According to LDA, AlGaRh2Fe2Ti2 (P-4m2, no. 115) (remark: doubtful: it includes the strain energy of another functional's geometry) has an E_f of -0.78 eV atom⁻¹.
According to LDA, BaAu2SiS3Se (P1) (P1 order with 40% unlike pairs) (remark: doubtful: it includes the strain energy of another functional's geometry) has an E_f of -0.85 eV atom⁻¹.
According to r2SCAN, ZnLiRbS2 (I-4m2, no. 119) has an E_f of -1.34 eV atom⁻¹.
At the LDA level, Zn3Rh2Y (P6/mmm, no. 191) (remark: doubtful: it includes the strain energy of another functional's geometry) shows an E_f of -0.53 eV atom⁻¹.
According to LDA, CoNbTi2Si4 (Pmmm, no. 47) has an E_f of -0.48 eV atom⁻¹.
According to SevenNet-0 (machine-learned potential), CrMo4Si3 (I4/mcm, no. 140) has an E_f of -0.54 eV atom⁻¹.
At the PBEsol level, InB3As4 (Cm, no. 8) shows an E_f of 0.40 eV atom⁻¹.
According to r2SCAN, cubic perovskite caesium magnesium fluoride has an E_f of -3.46 eV atom⁻¹.
At the r2SCAN level, GaMn2Nb (Fm-3m, no. 225) shows an E_f of -0.21 eV atom⁻¹.
At the OFR2 level, Al7GaP2As6 (Pm, no. 6) (remark: doubtful: it includes the strain energy of another functional's geometry) shows an E_f of -0.55 eV atom⁻¹.
At the MACE-MPA-0 (machine-learned potential) level, CuNi2Pd4Co (P4mm, no. 99) shows an E_f of 0.01 eV atom⁻¹.
According to r²SCAN+rVV10, Sn2As2Se5 (P-3m1, no. 164) (P-3m1 order with 14% unlike pairs) has an E_f of -0.22 eV atom⁻¹.
At the MACE-MPA-0+D3(BJ) (machine-learned potential) level, NiSrH6 (R-3m, no. 166) shows an E_f of -0.34 eV atom⁻¹.
At the LDA level, Ta4HfC4P (I4/mmm, no. 139) (remark: doubtful: it includes the strain energy of another functional's geometry) shows an E_f of -0.58 eV atom⁻¹.
At the r2SCAN level, ScTiFe2C (P4/mmm) (remark: doubtful: a missing or small moment may come from starting with too little spin, or none) shows an E_f of 0.07 eV atom⁻¹.
At the r2SCAN level, SnV2O6 (C2/c, no. 15) shows an E_f of -2.27 eV atom⁻¹.